Simulation summary

Pb2ZrTiO6 (space group P4mm) (+1.2% biaxial strain in the (110) plane) was studied in PBEsol, where its a equals 4.000 Å, its cell length c equals 8.528 Å, its crystal density equals 7.907 g cm⁻³, its mean nearest-neighbour distance equals 2.066 Å, its smallest first-neighbour distance of zirconium equals 1.965 Å and its longest Zr bond length in the first coordination shell equals 2.059 Å. Within PBE+U, monoclinic MnCr<sub>2</sub>VO<sub>8</sub> (space group C2/m, No. 12) is found to have an a of 9.961 Å, a lattice parameter b of 8.984 Å, a cell length c of 6.877 Å and an interaxial angle β in the conventional cell of 106.6 degrees. hexagonal Na<sub>6</sub>MnO<sub>4</sub> (space group P6<sub>3</sub>mc, No. 186) was studied in PBEsol, where its a equals 7.645 Å, its cell length c equals 5.869 Å, its crystal density equals 2.872 g cm⁻³ and its mean nearest-neighbour distance equals 2.179 Å. Within PBE, tetragonal Pb<sub>2</sub>ZrSnO<sub>6</sub> (space group P4/mmm, No. 123) is found to have an a of 4.161 Å, a cell length c of 8.236 Å, a crystal density of 8.388 g cm⁻³ and a mean nearest-neighbour distance of 2.231 Å.